Task: estimate the CCSD(T)//PBE0-D3(BJ) result for the gas-phase reaction SnCl3(SH) → SnCl3 + SH (remark: not checked against measurements).
Answer: bond dissociation enthalpy, ΔH_298 281.6 kJ/mol

Q: What does r2SCAN on r2SCAN+rVV10 geometries give for a free-standing (100) slab of monoclinic (P21/c) ZrO2 with 6 cation layers (3 H2O adsorbed on each surface per 28 Å² cell) (remark: the same calculation in r2SCAN+rVV10 missed its lab check)?
A: The surface energy γ (mean of both faces, relative to the crystal and free H2O at 0 K) is -0.4 J/m2 and the mean H2O uptake energy per molecule, relative to the adsorbate-free film (negative if downhill) is -1.246 eV.

Task: estimate the GGA-PBEsol result for the 8-formula-unit perovskite CaTiO3 cell containing 1 Ga and 1 Nb in place of Ti atoms (lowest-energy configuration found, zero stress, space group P1, pseudocubic axes a ≤ b ≤ c, single-domain response at 0 K and constant strain) (remark: the same calculation in r2SCAN+rVV10 missed its lab check; functionals disagree on how polar it is; the cell is polar, so this may be a frozen ferroelectric's response; r2SCAN+rVV10 overestimates undoped CaTiO3's permittivity).
Answer: smallest principal value of the zero-frequency dielectric tensor 107, intermediate principal static dielectric constant 114 and static relative permittivity ε_r (maximum principal value) 318

Task: estimate the harmonic transition-state theory on optB88-vdW//rev-vdW-DF2 result for C2* → 2 C* on the Mo(321) surface (remark: the same calculation in rev-vdW-DF2 missed its lab check on barriers).
Answer: log₁₀ of the forward rate constant k_f (s⁻¹) at 200 °C -3.9, log₁₀ of the forward rate constant k_f (s⁻¹) at 300 °C -0.9, log₁₀ of the forward rate constant k_f (s⁻¹) at 400 °C 1.2 and log10 of the site-normalized backward rate constant in s⁻¹ at unit coverages, 300 °C 1.7

Task: estimate the transition-state theory on optB88-vdW//r2SCAN+rVV10 (no better than guessing on published processes) result for the initial uptake of RuO4 after the inhibitor 3-hexyne (100 Pa; a layer with a one-molecule gap in each cell wherever it stays) on bare Cu(111) versus methylated amorphous SiO2 (a model of SiOCH), with 2.8 Si-CH3 and 1.4 OH per nm² (precursor at 10 Pa) (remark: r2SCAN+rVV10 missed its lab check on sticking probabilities; first steps on ideal surfaces, not a film's selectivity; one patch of a glass that a learned potential made; the slab may have a lower form; this approach missed its lab check on selectivity; uptake on Cu(111) may be too high; uptake on SiOCH may be too low).
Answer: decadic logarithm of the uptake rate ratio r(Cu(111))/r(SiOCH) at 150 °C 12.0, decadic logarithm of the uptake rate ratio r(Cu(111))/r(SiOCH) at 250 °C 10.5 and decadic logarithm of the uptake rate ratio r(Cu(111))/r(SiOCH) at 350 °C 9.5

Q: What does HSE06 on r2SCAN geometries give for an O atom (bonded to 3 In at 2.04 to 2.07 Å) in amorphous In-Ga-Zn-O (In:Ga:Zn = 2:2:1) (defect-free, melt-quenched sample 6) (remark: such values missed their lab check; a learned potential made the glass)?
A: The ¹⁷O quadrupole coupling constant (C_Q) is 4.89 MHz.

Q: What does RPBE give for Re diffusion along the Σ5 (210)[001] symmetric tilt grain boundary in fcc Ir (remark: the same calculation in r2SCAN missed its lab check)?
A: The migration energy of the Re–vacancy pair on Ir sites along [001] is 1.90 eV, the migration energy of the Re–vacancy pair on Ir sites along [1-20] is 1.95 eV, the diffusion barrier of the Re interstitial or interstitialcy along [001] is 1.51 eV and the diffusion barrier of the Re interstitial or interstitialcy along [1-20] is 1.69 eV.

Q: What does ωB97M-V//ωB97X-D3(BJ) give for the loss of Cl⁻ from MoOClBr on gas-phase electron attachment to leave neutral MoOBr (remark: not checked against measurements)?
A: The thermodynamic energy threshold E_thr at 0 K is 0.83 eV.

Q: What does transition-state theory on ωB97M-V//r2SCAN+rVV10 with a CCSD(T) cluster correction give for the reaction N-SiHCl2* + NH3 → N-SiHCl(NH2)* + HCl (co-reactant's ligand exchange; following N-H* + SiHCl3 → N-SiHCl2* + HCl; the grafted Si is bonded to one NH of the surface) on β-Si3N4(0001) with 6.0 NH2 and 6.0 NH per nm² (1.50 nm² cell) (remark: r2SCAN+rVV10 missed its lab check on barriers; the products lie above the transition state)?
A: The log10(rate/s⁻¹) per free site from the gas at 1 Torr, 100 °C is 0.2, the log10(rate/s⁻¹) per free site from the gas at 1 Torr, 200 °C is 0.6, the log10(rate/s⁻¹) per free site from the gas at 1 Torr, 300 °C is 0.9, the log10(rate/s⁻¹) per free site from the gas at 1 Torr, 400 °C is 1.1, the log₁₀ of the first-order rate constant for reaction from the adsorbed state, in s⁻¹, at 100 °C is 9.2 and the log₁₀ of the first-order rate constant for reaction from the adsorbed state, in s⁻¹, at 200 °C is 10.2.

Q: What does RPBE ΔSCF on r2SCAN+rVV10 geometries give for a C atom (bonded to H and 2 C, and to Ru of the surface) of intact adsorbed Ru(EtCp)2 on bare RuAl(110) (coverage 1.00 per nm²) (remark: its lab check passed, but had no case like this; partly dissociated, with a bond stretched by over 18%; at best metastable, as a reacted form is lower)?
A: The BE(C 1s) relative to the Fermi edge with single-line experimental calibration is 284.42 eV.

Task: estimate the PBEsol on r2SCAN+rVV10 geometries result for a freestanding rutile-type TiO2 (P42/mnm) nanosheet with (101) faces and a thickness of 6 cation layers (2×1 slab, coverage of 7 H2O per 50 Å² on each face) (remark: not checked against measurements; some molecules are loosely bound and turn easily; sensitive to the arrangement of H).
Answer: absolute value of the vacuum-level discontinuity across the film 0.11 eV

Task: estimate the HSE06 ΔSCF on r2SCAN+rVV10 geometries result for a surface Ga atom (bonded to 3 N, and to N of the adsorbate; 0.1 Å below the adsorbate-free surface's top heavy atom) beside reacted SiMe3(NMe2) (split into C4H12NSi (on Ga and N) and CH3 (on Ga)) on pristine GaN(10-10) (at a coverage of 1.01/nm²) (remark: its lab check passed, but had no case like this; other products may be lower).
Answer: XPS chemical shift of Ga 2p3/2 from the substrate component 0.19 eV

Task: estimate the optB88-vdW//rev-vdW-DF2 result for Ir(CH3C(CH2)CH3)(CO)3 adsorbed on Al/Ir-terminated IrAl(110) (remark: the same calculation in rev-vdW-DF2 missed its lab check).
Answer: ΔE_form (ref. Ir(s), CH4(g), H2O(g), H2(g)) 6.06 eV

Q: What does r2SCAN+rVV10 give for cerium-doped Hf0.5Zr0.5O2, antipolar orthorhombic phase (Pbca), dopant concentration 12.5% of cation sites (fully relaxed, single Hf14Zr14Ce4O64 SQS)?
A: The V/N_cation is 34.25 Å³.

Q: What does r2SCAN+rVV10 give for the etch step (*Si)2(*SiH)SiBr + HCl(g) → (*Si)2SiBrCl + *SiH2 (HCl breaking the Si-Si dimer bond) on Si(100)-(2×1), with one H on each dimer atom (1.18 nm² cell) (remark: not checked against measurements)?
A: The E_rxn (product minus isolated reactants) is -0.63 eV.

Q: What does harmonic transition-state theory on r2SCAN+rVV10//rev-vdW-DF2 give for SiFI2(ads) → SiFI(ads) + I(ads) on Si-terminated TaSi2(10-12) (remark: the same calculation in rev-vdW-DF2 missed its lab check on barriers; the surface itself rearranges)?
A: The log10 of the site-normalized backward rate constant in s⁻¹ at unit coverages, 300 °C is 8.1.

Q: What does ωB97M-V//ωB97X-D3(BJ) give for the gas-phase ion-pair formation e⁻ + Ge(CH2tBu)Cl3 → Ge(CH2tBu)Cl2⁺ + Cl⁻ + e⁻ (remark: not checked against measurements)?
A: The thermodynamic energy threshold E_thr at 0 K is 7.64 eV.

Q: What does r2SCAN on HSE06 geometries give for the N_O-Si_Ga associate in indium gallium zinc oxide InGaZnO4 (P2/m) (Ga and Zn ordered in rows, charge +1, spin 1/2, on the O site with 2 Ga and 2 Zn at a mean 2.03 Å, about C1 symmetry, nucleus: O with 1 Ga at 1.85 Å and 2 Zn at 1.95 to 1.96 Å, 2.67 Å from the atom with the most spin) (remark: in a test radical the isotropic part was over 25% off the all-electron value)?
A: The ¹⁷O isotropic hyperfine coupling constant is -32.5 MHz and the anisotropic part b of the ¹⁷O hyperfine interaction (A∥ = a_iso + 2b) is -11.8 MHz.

Q: What does B2GP-PLYP-D3(BJ)//ωB97X-D3(BJ) give for the gas-phase dissociative ionization e⁻ + AlMe2(OtBu) → AlMe(OtBu) + CH3⁺ + 2 e⁻ (remark: not checked against measurements)?
A: The thermodynamic energy threshold E_thr at 0 K is 13.22 eV.

Q: What does r²SCAN give for polar orthorhombic (Pca21) Hf0.5Zr0.5O2 with uncompensated vacancies on 1.56% of the O sites (clamped to the polar phase's (001) plane at -2% biaxial strain, in its own lowest orientation, one quasi-random Hf16Zr16O63 cell) (remark: not checked against measurements)?
A: The theoretical electronic band gap (counting any defect levels) is 1.7 eV.

Q: What does PBEsol ΔSCF on r2SCAN+rVV10 geometries give for a surface O atom (bonded to 3 Hf; 4.6 Å below the adsorbate-free surface's top heavy atom; one of 3 alike) beside reacted F2 (split into 2 × F (on Hf)) on fluorinated m-HfO2(-111) slab with 18.3 F atoms per nm² of surface (at a coverage of 0.76/nm²) (remark: its lab check passed, but had no case like this; the surface is metastable, as it has a lower form; other products may be lower)?
A: The O 1s binding energy (referenced to the vacuum level of the adsorbate-free surface, calibrated to one measured line) is 537.39 eV and the XPS chemical shift of O 1s from the substrate component is -0.44 eV.

Q: What does B3LYP-D4/C-PCM give for Si–Si scission by OH⁻(aq) at Si(OH)-Si in the Si(100) cluster model (dimer backbond, H-terminated Si9 cage) (associative attack at 1 molar etchant, with 3 more water molecules included explicitly) (remark: this method missed its lab check)?
A: The free energy difference at 25 °C between the two points that fix the ωB97M-V barrier (upper minus lower) is 66.0 kJ/mol.

Task: estimate the LAK on r2SCAN geometries result for an O atom (bonded to 2 In, 1 Ga and 1 Zn; 2.74 Å from the defect) at an O vacancy holding two H (charge 0; as two H on metals; the missing O was bonded to 3 In; nearest metals In at 2.1 Å, In at 2.1 Å, In at 2.1 Å, Ga at 3.2 Å and Zn at 3.7 Å) in amorphous In-Ga-Zn-O (In:Ga:Zn = 1:2:1) (remark: such values missed their lab check; a learned potential made the glass).
Answer: ¹⁷O quadrupole coupling constant (C_Q) -2.16 MHz

Q: What does rev-vdW-DF2 give for decomposition of adsorbed CH2C(O)CHC(C)O to adsorbed CH2C(O)CHCO and adsorbed atomic carbon on the Co(0001) surface (remark: this method missed its lab check)?
A: The activation energy from the adsorbed reactant is 0.93 eV.

Task: estimate the r2SCAN+rVV10 result for vacancy-compensated P42/nmc HfO2 with 12.5 cation% Al and 3.12% of the O sites empty (dopants filling adjacent cation layers in sequence, layer normal along c of the polar phase) (supercell of Hf28Al4O62, σ_ij = 0 for all components) (remark: the tetragonal cell is distorted, and is tetragonal only on average).
Answer: V/N_cation 32.83 Å³

Q: What does r2SCAN+rVV10 give for a rearranged form of amorphous SiO2 with OH, after adsorbing 4.1 HF per nm² (1.45 nm² cell) (remark: a rebuilt layer, which a real surface needn't reach; from a provisional projection; one patch of a glass that a learned potential made)?
A: The average Si-O back-bond ICOHP before surface modification (bonds that stay intact, surface Si that receives 1 added F) is -8.81 eV and the mean ICOHP of the intact Si–O back bonds after modification, for surface Si bonded to 1 added F is -9.11 eV.

Q: What does RPBE on r2SCAN geometries give for Co dissolved in intermetallic TiAl3 (I4/mmm) (chemical potentials bounded by the elemental phases or spontaneous vacancy formation, competing compounds not considered) (remark: the same calculation in r2SCAN missed its lab check; this route is in doubt)?
A: The activation energy for Al-vacancy-mediated diffusion at equilibrium under Ti-rich conditions, referenced to the most stable site is 2.66 eV and the equilibrium activation energy for diffusion by the Al vacancy mechanism, relative to its most stable site (Al-rich limit) is 4.27 eV.

Q: What does rev-vdW-DF2 give for CH2CHCHC* on Al-terminated θ-CuAl2(001) (remark: this method missed its lab check)?
A: The formation energy w.r.t. CH4(g) + H2(g) is 3.95 eV.

Task: estimate the RPBE//rev-vdW-DF2 result for (CH3)3CN on the Si-terminated (110) surface of Mo5Si3 (remark: the same calculation in rev-vdW-DF2 missed its lab check).
Answer: formation energy (gas-phase references: CH4, NH3, H2) 3.43 eV

Q: What does binary-encounter-Bethe (BEB) theory on Hartree-Fock orbitals with an ωB97M-V threshold give for gaseous Se(SiH3) (name: (silyl)selenium) (remark: not checked against measurements)?
A: The maximum total electron-impact ionization cross section is 8.54 Å² and the electron energy E_max at peak ionization cross section is 58 eV.

Q: What does ωB97X-D3(BJ) give for gaseous Ti(vinyl)4⁺ (doublet, rearranged, cation of: tetravinyltitanium)?
A: The stockholder (Hirshfeld) charge on Ti is 0.39 e and the Hirshfeld atomic spin population of titanium is 0.73.

Q: What does r2SCAN on r2SCAN+rVV10 geometries give for a C atom (in C2H5S; bonded to 3 H and C) of the adsorbed product of the step EtSH → SEt* + H* (EtSH dissociates at a bond to H) on W(110) (clean surface) (at a coverage of 0.88/nm²) (remark: the product may have lower forms)?
A: The Bader atomic charge q(C) in the electronic ground state is 0.03 e, the net Bader charge of the core-ionized carbon atom, core-hole charge included is -1.11 e and the core-hole-induced increase in the adsorbate's Bader electron count (overestimates CT) is 0.48.